PET-OMat-S (machine-learned potential) gives neutral antisite Ni on the Fe sublattice (next to 4 Co, 4 Ni and 4 Pt) in Fe₂CoPt₂Ni₃ (P4mm) (32-atom cell, from the pure elements) a defect formation enthalpy ΔHf of 0.4 eV.
DFT-HSE06 gives a neutral B interstitial in IrIn5 (I4/mcm) (24-atom cell, Ir-rich) (remark: doubtful: it includes the strain energy of another functional's geometry) a defect formation enthalpy ΔHf of 1.9 eV.
r2SCAN-L gives a neutral missing Ga atom (site 3 of 6) in Ga₈As₅Sb₃ (Pmm2) (32-atom cell, from the pure elements) (remark: doubtful: it includes the strain energy of another functional's geometry) a defect formation enthalpy ΔHf of 2.8 eV.
DFT-r2SCAN predicts that a neutral missing Sb atom (site 2 of 5) in In₅AlPSb₅ (P1) (36-atom cell, from the pure elements) (remark: doubtful: it includes the strain energy of another functional's geometry) has a defect formation enthalpy ΔHf of 2.9 eV.
SevenNet-l3i5 (machine-learned potential) predicts that a neutral missing O atom in bismuth niobate (I4₁/a) (24-atom cell, from the pure elements) has a defect formation enthalpy ΔHf of 5.2 eV.
DFT-PBEsol gives a neutral missing Au atom (site 5 of 5) in PtAu₁₅ (P-6m2) (32-atom cell, Pt-rich) a defect formation enthalpy ΔHf of 0.7 eV.
MACE-MPA-0 (machine-learned potential) predicts that neutral antisite Ta on the Ti sublattice in Ta₂TiO₆ (P4₂/mnm) (36-atom cell, from the pure elements) has a defect formation enthalpy ΔHf of 1.6 eV.
r2SCAN+rVV10 predicts that a neutral Co vacancy in V6MnCo (P4/mmm) (32-atom cell, from the pure elements) has a defect formation enthalpy ΔHf of 3.9 eV.
optB86b-vdW predicts that a neutral native Ti interstitial in TiAl₇ (C2/m) (32-atom cell, Al-rich) (remark: doubtful: it includes the strain energy of another functional's geometry) has a defect formation enthalpy ΔHf of 2.7 eV.
DFT-r2SCAN predicts that neutral antisite Se on the Te sublattice in Y₈SiTe₃Se₃ (R-3m) (30-atom cell, from the pure elements) has a defect formation enthalpy ΔHf of -0.9 eV.
MS-B86bl gives a neutral missing Mg atom in Mg₂Hf₂Zr (I4/mmm) (25-atom cell, from the pure elements) (remark: doubtful: it includes the strain energy of another functional's geometry) a defect formation enthalpy ΔHf of 1.4 eV.
PBEsol+D3 predicts that a neutral missing Cd atom (site 3 of 5) in Cd₅Zn₂S₇ (Cm) (28-atom cell, from the pure elements) (remark: doubtful: it includes the strain energy of another functional's geometry) has a defect formation enthalpy ΔHf of 4.3 eV.
MACE-MPA-0 (machine-learned potential) gives a neutral missing Au atom in PdAu (C2/m) (36-atom cell, Pd-rich) a defect formation enthalpy ΔHf of 1.1 eV.
DFT-HSE06 gives a neutral missing Mn atom (14-fold site) in Mn₃Ga₄ (R-3m) (28-atom cell, Ga-rich) (remark: doubtful: it includes the strain energy of another functional's geometry) a defect formation enthalpy ΔHf of -0.2 eV.
OFR2 gives a neutral Hf-on-Nb antisite (site 1 of 3) in HfNb3WC5 (R3m) (40-atom cell, from the pure elements) (remark: doubtful: it includes the strain energy of another functional's geometry) a defect formation enthalpy ΔHf of -1.2 eV.
SevenNet-l3i5 (machine-learned potential) gives neutral antisite Ni on the Cu sublattice (site 2 of 2) in Ti₂IrNiCu₂Al₂ (P-4m2) (32-atom cell, from the pure elements) a defect formation enthalpy ΔHf of -0.6 eV.
DFT-HSE06 predicts that a neutral Ti vacancy in Ba3Ti2O6 (I4/mmm) (44-atom cell, from the pure elements) (remark: doubtful: it includes the strain energy of another functional's geometry) has a defect formation enthalpy ΔHf of 1.4 eV.
MACE-MPA-0+D3(BJ) (machine-learned potential) gives a neutral native Se interstitial in Bi₂Sb₂Se₃Te₃ (C2/m) (30-atom cell, from the pure elements) a defect formation enthalpy ΔHf of 1.1 eV.
DFT-PBEsol predicts that neutral antisite Pd on the In sublattice in Mg₅Pd₄In₄ (P-1) (26-atom cell, from the pure elements) has a defect formation enthalpy ΔHf of -0.1 eV.
DFT-PBEsol gives a neutral La-on-Ni antisite (site 1 of 3) in La2Ni4AgP3 (P-4m2) (30-atom cell, from the pure elements) a defect formation enthalpy ΔHf of 2.5 eV.
optB88-vdW predicts that a neutral missing La atom in LaAg₆Al₂ (P4/mmm) (36-atom cell, from the pure elements) (remark: doubtful: it includes the strain energy of another functional's geometry) has a defect formation enthalpy ΔHf of 4.1 eV.
DFT-PBEsol predicts that neutral antisite Zn on the Ni sublattice (site 3 of 5) in NbNi₁₄Zn (P4/mmm) (32-atom cell, from the pure elements) has a defect formation enthalpy ΔHf of -0.5 eV.
WC predicts that a neutral Ba vacancy (site 1 of 2) in Ba3Sc2WO9 (P-3m1) (30-atom cell, from the pure elements) (remark: doubtful: it includes the strain energy of another functional's geometry) has a defect formation enthalpy ΔHf of 9.3 eV.
DFT-PBEsol gives a neutral missing Nb atom in TaNbMo₂C₃ (R3m) (28-atom cell, from the pure elements) a defect formation enthalpy ΔHf of 4.5 eV.
DFT-r2SCAN predicts that a neutral native Sc interstitial in Sc₂Se (P-3m1) (27-atom cell, Se-rich) (remark: doubtful: a label or description may not fit the structure that was computed) has a defect formation enthalpy ΔHf of 3.8 eV.
DFT-r2SCAN gives a neutral missing Ti atom (13-fold site) in Ti₆IrGe₂ (P-62m) (27-atom cell, from the pure elements) a defect formation enthalpy ΔHf of 3.0 eV.
DFT (LDA) predicts that a neutral Mg vacancy in CaMg2Zn9 (C2/m) (36-atom cell, from the pure elements) (remark: doubtful: it includes the strain energy of another functional's geometry) has a defect formation enthalpy ΔHf of 1.4 eV.
DFT (LDA) predicts that a neutral missing Ti atom (8-fold site) in Ti₅Rh₃ (P6₃/mcm) (32-atom cell, Ti-rich) (remark: doubtful: it includes the strain energy of another functional's geometry) has a defect formation enthalpy ΔHf of 1.9 eV.
DFT-PBEsol gives neutral antisite Hf on the Ti sublattice in HfTiInN (P-3m1) (32-atom cell, from the pure elements) a defect formation enthalpy ΔHf of 0.2 eV.
DFT-HSE06 gives a neutral N vacancy (site 6 of 8) in Zn3In2Ge3N8 (Pm) (32-atom cell, from the pure elements) (remark: doubtful: it includes the strain energy of another functional's geometry) a defect formation enthalpy ΔHf of 1.9 eV.
PET-OMAD-S (machine-learned potential) predicts that a neutral missing N atom (site 2 of 4) in Ga₂Al₃N₄P (R3m) (30-atom cell, from the pure elements) has a defect formation enthalpy ΔHf of 3.1 eV.
r2SCAN+D3(BJ) predicts that neutral antisite Ti on the Sc sublattice (site 2 of 4) in Sc₄HfTiO₁₀ (Cm) (48-atom cell, from the pure elements) has a defect formation enthalpy ΔHf of 2.0 eV.